1. chalcopyrite CuInS2 (I-42d), +1% (001) biaxial strain: DFT-HSE06 lowest optical phonon at the zone centre (negative if imaginary) 70.99 cm⁻¹